Simulation summary

Calculations on the (010) surface of Ti4CoAl3 in Cm (6.0 Å film) with HISS (remark: doubtful: the cells may differ in a second way, such as a distortion that only some of them made, so their differences needn't come from the stated change) yield a work function of 3.84 eV.
With HISS, we obtain for Mg5Al9 in R-3m a density of states within about 0.4 eV of the Fermi energy of 0.350 states/eV per atom.
Calculations on Mg2SeTe(11-20) in R-3m (10.0 Å film) with DFT-HSE06 yield a calculated lowest direct band-gap energy E_dir of 1.165 eV.
With DFT-PBEsol, we obtain for CaBi2O6 in P-31m (remark: without LO-TO splitting) a top zone-centre optical mode of 560 cm⁻¹.
Calculations on a sheet of InSb3S6 in P21/m (1 layer) with MS0 (remark: doubtful: it includes the strain energy of another functional's geometry) yield a heat of formation of -0.23 eV/atom.
Calculations on Pt6AuCu5(001) in Immm (11.6 Å film) with DFT-HSE06 yield a calculated band gap Eg of 0.00 eV.
With r2SCAN+SOC, we obtain for Ga at the Si position (Ga_Si) in Sr5Ge2Si in I4/mcm (1 in 4) (remark: doubtful: it includes the strain energy of another functional's geometry) a substitutional energy of 0.39 eV.
With PBEsol+SOC, we obtain for the neutral Sc vacancy (V_Sc) in Sc4CdZnO8 in F-43m (28-atom cell) a cell spin magnetic moment of 2.998 μB, a largest on-site spin moment of 0.430 μB and a highest atom-resolved orbital moment mL in absolute value of 0.004 μB.
With r2SCAN+D3(BJ), we obtain for Nb at the Zr position (Nb_Zr) in Zr4AuAs in P4/mcc (1 in 16) a density of states within about 0.4 eV of the Fermi energy of 0.701 states/eV per atom.
With DFT (LDA), we obtain for Pb5Sn3S8 in Pmm2 (remark: doubtful: it includes the strain energy of another functional's geometry) a heat of formation of -0.57 eV/atom.
With DFT-PBEsol, we obtain for Sb at the Si position (Sb_Si) in beta-Si3N4 (1 in 12) a calculated largest energy gap near the Fermi level of 1.770 eV and a calculated energy gap between occupied and unoccupied states of 0.000 eV. In the lab, undoped Si3N4 (amorphous) shows a band gap of 5.0 eV (approximate value).
With r2SCAN+SOC, we obtain for Pb substituting for Ag in PtAgCu5Al in R3m (1 in 4) (remark: doubtful: it includes the strain energy of another functional's geometry) a substitutional energy of 0.70 eV.
Calculations on Zn4S3Te(11-20) in R3m (3.9 Å film) with r2SCAN+D3(BJ)-ATM yield an EA of 2.87 eV.
With r2SCAN+D3(BJ), we obtain for the neutral S vacancy (V_S) (site 3 of 3) in Ba6S5Te in C2/m (36-atom cell, from the pure elements) (remark: doubtful) a ΔEf of 5.20 eV.
With N12-SX, we obtain for Ba2OsH6(111) in Fm-3m (13.8 Å film) a calculated band gap Eg of 1.91 eV.
With DFT (LDA), we obtain for Co at the Ni position (Co_Ni) in Ni3N in P6322 (1 in 18) (remark: doubtful: it includes the strain energy of another functional's geometry) a substitutional energy of 0.03 eV.